Calculations on a (111) slab of cubic CdF₂ (15.9 Å slab) with PBEsol+D3(BJ) yield an ionisation energy of 8.31 eV. As measured, CdF2 (Fm-3m) has an ionisation energy of 11.7 eV (photoemission threshold, UPS).
Calculations on a (001) slab of ordered Hf₀.₅Ti₀.₅O₂ (P2₁, monoclinic) (5.0 Å slab) with DFT (LDA) yield a CBM depth below vacuum of 2.46 eV.
Calculations on a (110) slab of GaP (9.7 Å slab) with GLLB-SC yield a computed minimum vertical band gap of 2.607 eV. In the lab, bulk GaP (F-43m) shows a smallest direct gap of 2.78 eV (298 K, at zone centre).
With MS2, we obtain for P_C (site 1 of 6) in TaSi₅C₆ (P3m1, trigonal) (dopant: P, 16.7%) (remark: doubtful: the average over energy may be far from the value at the Fermi level itself, and can even change the other way) a DOS near EF (about ±0.4 eV) of 0.156 states/eV per atom.